Computed values

Task: estimate the PBE+D3(BJ) result for a sheet of ordered InTe₀.₅Se₀.₅ (biaxially strained in plane by +2%) (remark: doubtful).
Answer: EA 3.97 eV

Task: estimate the LAK result for a sheet of GeBi2STe3 (+1.5% uniaxial strain in its plane, at right angles to a shortest lattice vector) (remark: doubtful).
Answer: EA 4.75 eV